Simulation summary

Compound & System & Theory & Remark & Result \\
\hline
the coincidence interface of B20 CoSi(001) with Ti-terminated TiN(111) & matched at 6:15 surface cells, rotated by 0°, TiN strained by 1.5% and -2.4% & DFT (r2SCAN) & this method missed its lab check; an idealized interface; the interface was relaxed in a higher electronic state & W$_{ad}$ 3.92 J/m2 \\
clean Ir(111) surface & O atom (bonded to C, and to Ir of the surface) of intact adsorbed COS, areal coverage of 0.98 per square nanometer & r²SCAN+rVV10 & at best metastable, as a reacted form is lower & O-C bond distance 1.22 angstrom; adsorbate–surface O–Ir bond length 2.26 angstrom; z − z(top heavy atom of the adsorbate-free surface) 2.2 angstrom \\
CHCCHCHCCH adsorbed on the Mo (111) facet & - & detailed balance with unit sticking on rev-vdW-DF2 & this method missed its lab check on binding energies & lg(k$_{des}$/s⁻¹) at T = 200 °C -57.8; lg(k$_{des}$/s⁻¹) at T = 300 °C -44.1; lg(k$_{des}$/s⁻¹) at T = 400 °C -34.5 \\
an As dangling bond (backed by one As, one Ga and one In) near the interface of Al2O3 on As-terminated In0.5Ga0.5As(001) & 1.3 Å into the In0.5Ga0.5As from interface 2, the lower As-terminated (001) face of In0.5Ga0.5As against Al2O3 & hybrid DFT (HSE06) & one site in one model; the defect moves or rebonds away from this site & net spin magnetic moment in charge state +1 0.00 μB; As–As bond length, the shortest bond of the As atom, in charge state +1 2.485 angstrom; IAO-based partial atomic charge on As at total charge +1 0.09 e \\